Task: estimate the HISS result for a (100) slab of MnFeSn₄ (I422, tetragonal) (9.7 Å thick film).
Answer: net spin moment 1.1 μ_B/atom

Q: What does LDA give for a (110) slab of Ir₂Co₃ (I4/mmm, tetragonal) (7.5 Å thick film)?
A: The net spin moment is 0.9 μ_B/atom.